First-principles data

Crystal & Symmetry & Case & Theory & Remark & Result \\
\hline
MnPd$_{14}$Ga & P4/mmm & - & r2SCAN+rVV10 & - & density of states within about 0.4 eV of the Fermi level 1.049 states/eV per atom; spin polarisation near the Fermi level -11.89 %; largest spin moment on one atom 4.269 μB \\
CaPt$_2$In & P6$_3$/mmc & Cd$_{\mathrm{Ca}}$, substituted fraction x = 1/8 & N12 & - & density of states within about 0.4 eV of the Fermi level 0.408 states/eV per atom \\
HfNb$_2$Ti$_3$C$_6$ & C2/m & - & DFT-PBEsol & - & density of states within about 0.4 eV of the Fermi level 0.272 states/eV per atom \\
Ti$_4$Al$_5$ & I4/mmm & neutral He$_{\mathrm{i}}$, 27-atom host supercell & r2SCAN+rVV10 & - & density of states within about 0.4 eV of the Fermi level 0.636 states/eV per atom \\
RuB$_2$ & Pmmn & Ga$_{\mathrm{B}}$, substituted fraction x = 1/16 & optPBE-vdW & - & density of states within about 0.4 eV of the Fermi level 0.285 states/eV per atom \\
ZrFe$_4$P$_2$ & P4$_2$/mnm & neutral V$_{\mathrm{Fe}}$, 28-atom host supercell & DFT-HSE06 & - & density of states within about 0.4 eV of the Fermi level 0.344 states/eV per atom; spin polarisation near the Fermi level -28.61 %; net spin moment of the cell 39.93 μB; largest spin moment on one atom 2.963 μB \\
hexagonal MgB$_2$ & - & Re$_{\mathrm{Mg}}$, substituted fraction x = 1/24 & DFT-r2SCAN & - & density of states within about 0.4 eV of the Fermi level 0.210 states/eV per atom \\
Sc$_3$Cu$_2$Ga$_9$ & C2/m & Y$_{\mathrm{Sc}}$ (next to 2 Cu and 10 Ga), substituted fraction x = 1/6 & DFT-PBEsol & - & density of states within about 0.4 eV of the Fermi level 0.341 states/eV per atom \\
Zr$_6$TiBi$_2$ & P$\bar{6}$2m & Hf$_{\mathrm{Zr}}$ (14-fold site), x_Hf = 16.7% & WC & - & density of states within about 0.4 eV of the Fermi level 0.814 states/eV per atom \\
Hf$_2$ZrTiN$_2$ & Amm2 & neutral V$_{\mathrm{Hf}}$, 24-atom host supercell & r2SCAN+SOC & - & density of states within about 0.4 eV of the Fermi level 0.529 states/eV per atom \\
Nb$_3$MoRu$_2$ & P4/mmm & neutral Ru$_{\mathrm{Nb}}$ (14-fold site), 24-atom host supercell & DFT-PBEsol & - & density of states within about 0.4 eV of the Fermi level 0.851 states/eV per atom \\
SrYIr4 & F-43m & - & r2SCAN+D3(BJ)-ATM & - & density of states within about 0.4 eV of the Fermi level 0.728 states/eV per atom \\
Mg2WRh3 & P4/mmm & neutral Mg vacancy, 24-atom cell & optB86b-vdW & - & density of states within about 0.4 eV of the Fermi level 0.719 states/eV per atom \\
Y$_3$Pt$_2$AuZn$_3$ & P31m & Ni$_{\mathrm{Pt}}$, substituted fraction x = 1/6 & DFT-r2SCAN & - & density of states within about 0.4 eV of the Fermi level 0.630 states/eV per atom \\
CaNb2Ru3 & P4/mmm & - & AM05 & - & density of states within about 0.4 eV of the Fermi level 0.642 states/eV per atom \\
Pt$_2$CuAl & P4/mmm & Be$_{\mathrm{Cu}}$, substituted fraction x = 1/8 & DFT-PBEsol & - & density of states within about 0.4 eV of the Fermi level 0.212 states/eV per atom \\
Ba3Zn4Ga2 & C2/m & - & r2SCAN+D3(BJ)+SOC & - & density of states within about 0.4 eV of the Fermi level 0.795 states/eV per atom \\
CaYS2 & P63/mmc & Zr substituting for Ca, 1 in 8 & DFT (LDA) & doubtful: the average over energy may be far from the value at the Fermi level itself, and can even change the other way & density of states within about 0.4 eV of the Fermi level 0.371 states/eV per atom \\
NiTl$_2$PbO$_6$ & C2 & neutral V$_{\mathrm{Tl}}$, 30-atom host supercell & SOGGA11 & - & density of states within about 0.4 eV of the Fermi level 0.443 states/eV per atom; spin polarisation near the Fermi level -64.99 %; net spin moment of the cell 3 μB; largest spin moment on one atom 0.684 μB \\
Mg$_2$HfPb & P4/mmm & - & DFT (LDA) & - & density of states within about 0.4 eV of the Fermi level 0.510 states/eV per atom \\
K$_2$VFCl$_4$ & P4/mmm & neutral Vac$_{\mathrm{K}}$, 32-atom host supercell & DFT-r2SCAN & - & density of states within about 0.4 eV of the Fermi level 0.258 states/eV per atom; spin polarisation near the Fermi level 100 %; net spin moment of the cell 7 μB; largest spin moment on one atom 1.450 μB \\
WMo$_2$SnS$_8$ & P3m1 & - & DFT-HSE06 & - & density of states within about 0.4 eV of the Fermi level 0.019 states/eV per atom \\
Ba$_3$Fe$_2$O$_5$Te & P4/mmm & neutral Ba$_{\mathrm{i}}$, 33-atom host supercell & r2SCAN+rVV10 & not the ground state & density of states within about 0.4 eV of the Fermi level 0.178 states/eV per atom; spin polarisation near the Fermi level -42.23 %; net spin moment of the cell 27.75 μB; largest spin moment on one atom 3.850 μB \\
Y$_4$AuGaO & P2$_1$/m & - & DFT-r2SCAN & - & density of states within about 0.4 eV of the Fermi level 0.344 states/eV per atom \\
AgAuAl$_2$ & P$\bar{1}$ & - & DFT-r2SCAN & - & density of states within about 0.4 eV of the Fermi level 0.204 states/eV per atom \\
Ba$_2$AgZn$_7$ & P$\bar{4}$m2 & Cd$_{\mathrm{Zn}}$ (site 3 of 5), substituted fraction x = 1/28 & vdW-DF2 & - & density of states within about 0.4 eV of the Fermi level 0.625 states/eV per atom \\
La$_4$Cu$_8$Ge$_2$Sb$_5$P & I$\bar{4}$2m & - & r2SCAN+SOC & - & density of states within about 0.4 eV of the Fermi level 0.207 states/eV per atom \\
La2Ag2O5 & C2/m & Zn substituting for Ag, 1 in 8 & DFT-PBEsol & - & density of states within about 0.4 eV of the Fermi level 0.192 states/eV per atom \\
NbMn$_2$ & P6$_3$/mmc & neutral V$_{\mathrm{Mn}}$ (site 1 of 2), 36-atom host supercell & OFR2 & - & density of states within about 0.4 eV of the Fermi level 1.379 states/eV per atom \\
Mg$_2$ZrRh & F$\bar{4}$3m & Cd$_{\mathrm{Mg}}$ (next to 4 Mg and 4 Zr), substituted fraction x = 1/16 & DFT-HSE06 & - & density of states within about 0.4 eV of the Fermi level 0.699 states/eV per atom \\
Pt3NiSe8 & R-3m & Br substituting for Se (next to 3 Pt), 1 in 32 & rVV10 & - & density of states within about 0.4 eV of the Fermi level 0.338 states/eV per atom \\
ScBiRu2O6 & R3 & - & DFT-HSE06 & doubtful: the average over energy may be far from the value at the Fermi level itself, and can even change the other way & density of states within about 0.4 eV of the Fermi level 0.365 states/eV per atom \\